DFT results

According to PET-OMat-S (machine-learned potential), Sr2MnOsO6 (P4/mmm) has an atomic volume of 12.7 Å³/atom.

At the MACE-MPA-0 (machine-learned potential) level, SnPb₂O₄ (#139) shows an atomic volume of 15.7 Å³/atom.

According to LDA, AlSc₂BN₄ (#6) (remark: doubtful: the gap is so narrow that the bands may be inverted) has a harmonic average of the effective mass of holes over crystal directions of 2.061 mₑ.

According to GFN1-xTB (tight binding), β-Cu2HgI4 (I-42m) has an effective mass of electrons of 0.23 mₑ.

At the PBE level, GaMnGe (#129) (remark: doubtful) shows a spin polarization ratio near the Fermi energy of -26.47 %.

According to r2SCAN, PbZnAc₂ (#225) has an atomic volume of 33.3 Å³/atom.

According to PBEsol, Nb₂TaP₃ (#139) has a formation energy per atom of -0.63 eV atom⁻¹.

According to r2SCAN, B₂NP (#156) has an atomic volume of 8.8 Å³/atom.

According to PBE, VNbTa₂O₁₀ (#6) (remark: doubtful) has an effective mass of electrons of 2.04 mₑ.

According to PBE, Mo₂W₅ (#139) (-1.2% equibiaxial strain in (001)) has an atomic volume of 15.8 Å³/atom.

According to PBEsol, CdZn3S4 (P3m1) has a crystal density of 4.413 g/cc, an average nearest-neighbour interatomic distance of 2.340 Å, a length of lattice vector a of 3.858 Å, a c lattice constant of 12.75 Å and a mean Cd-site bond distance (CN = 4) of 2.480 Å.

According to PBEsol, CsP₄F₁₃ (#82) (remark: without LO-TO splitting) has a maximum zone-center phonon frequency (no LO-TO splitting) of 815 cm-1.

At the TPSS level, B32 AlLi (remark: doubtful: the pseudopotential, basis or grid may have caused an error; without LO-TO splitting) shows a maximum zone-center phonon frequency (no LO-TO splitting) of 301 cm-1.

According to PBE, VTaTi₂S₈ (#35) has a near-Fermi-level density of states (DOS, window half-width ≈ 0.4 eV) of 0.448 states/eV per atom, a spin polarization ratio near the Fermi energy of 40.11 % and a max. atomic spin moment m_s of 0.995 μ_B.

According to LAK, MoTiN₂ (#187) (+2.4% uniaxial strain parallel to [11̄00]) has a near-Fermi-level density of states (DOS, window half-width ≈ 0.2 eV) of 0.580 states/eV per atom and an avg. Fermi velocity v_F of 2.575 10⁵ m/s.

According to PET-MAD-S 1.6 (machine-learned potential), TaSrNO₂ (#26) has an atomic volume of 13.3 Å³/atom.

According to SevenNet-0 (machine-learned potential), NbTiHf₂O₈ (#1) has a B_0 of 154 GPa.

At the HSE06@PBE level, a free-standing 2D crystal of ordered In₀.₅Ga₀.₅Te shows a theoretical band gap of 1.93 eV.

According to r2SCAN, a free-standing 2D crystal of ordered Zn₀.₅Cd₀.₅Cl₂ has an E_vac − E_VBM of 8.17 eV.

According to PBEsol, ordered Hg₀.₂₅Cd₀.₇₅S (#6) (external pressure of 4.5 GPa) has a length of lattice vector a of 6.607 Å, a b-axis length of 4.054 Å, a c lattice constant of 7.004 Å, a crystal density of 5.895 g/cc, an average nearest-neighbour interatomic distance of 2.475 Å and a mean Cd-site bond distance (CN = 4) of 2.474 Å.

According to rev-vdW-DF2, a free-standing 2D crystal of WNbTe₄ has a work function of 5.15 eV.

According to r²SCAN+rVV10, ordered AlSe₀.₇₅S₀.₂₅ (#8) (remark: doubtful: it includes the strain energy of another functional's geometry) has a formation energy per atom of -0.87 eV atom⁻¹.

According to PBEsol, ordered Si₀.₅Ge₀.₅ (#187) has a softest optical mode frequency at q = 0 (negative if unstable) of 66.90 cm-1.

At the r2SCAN level, Ta2Nb3N5 (P-6m2) (-2.25% biaxial strain in the (0001) plane) shows a strain-induced change in total energy of 28.64 meV atom⁻¹ and an average in-plane normal stress (+ tensile, − compressive) of -19.58 GPa.